First-principles data

r2SCAN+rVV10 run on PtI₃Cl (I4̄) finished: volume = 32.5 Å³ per atom